First-principles data

Compound, Symmetry, System, Functional, 50% quantile of the κL-weighted phonon frequency distribution [cm^-1], 90% quantile of the κL-weighted phonon frequency distribution [cm^-1]
monoclinic La₂MnZrS₆, P2₁/c, calculated at 300 K, r2SCAN meta-GGA, 41, 130
orthorhombic YSi₃N₅, P2₁2₁2₁, calculated at 300 K, r2SCAN meta-GGA, 70, 390
orthorhombic La₃SiN₄F, Pnma, calculated at 600 K, r2SCAN meta-GGA, 54, 389
rhombohedral PtSe₂, R-3m, calculated at 600 K, r2SCAN+rVV10, 62, 114
cubic ordered GaAs₀.₂₅P₀.₇₅, P-43m, calculated at 300 K, r2SCAN meta-GGA, 60, 114
zinc-blende BeO, -, calculated at 600 K, r2SCAN meta-GGA, 408, 584
gamma-Bi₂WO₆, -, calculated at 300 K, r2SCAN meta-GGA, 61, 428
tetragonal SiSe₂, I-42d, calculated at 600 K, r2SCAN+rVV10, 50, 139
orthorhombic Cs₃NbSe₄, Pnma, calculated at 300 K, r2SCAN+rVV10, 22, 68
cubic HfFeRuSn, F-43m, calculated at 300 K, r2SCAN meta-GGA, 90, 166
orthorhombic RhSn₂, Cmce, calculated at 300 K, r2SCAN meta-GGA, 52, 124
tetragonal EuHCl, P4/nmm, calculated at 600 K, r2SCAN meta-GGA, 57, 112